According to HISS, interstitial O near the interface of monoclinic HfO2(001) on amorphous SiO2 (5.5 Å into the amorphous SiO2 from interface 1, bonded to 1 O at charge +2, bonded to 2 Si at charge -2) (remark: one site in one model; a metastable level in HSE06; the defect moves or rebonds away from this site; its depth differs with its charge; the same calculation in HSE06 missed its lab check) has a Fermi level above the monoclinic HfO2 VBM at which charge states +1 and 0 have equal formation energy of 2.14 eV.